Calculated properties

PET-OMat-S (machine-learned potential) predicts that W3Ge2Si4 (Fmm2) has a ΔH_f of -0.17 eV atom⁻¹.
LDA gives NaLiTaNbO₆ (No. 5) (remark: doubtful: it includes the strain energy of another functional's geometry) a ΔH_f of -2.95 eV atom⁻¹.
PBEsol predicts that RuCoGeSi (P21) has a ΔH_f of -0.45 eV atom⁻¹.
PBEsol gives Rb2AgSb (Cmcm) a ΔH_f of -0.36 eV atom⁻¹.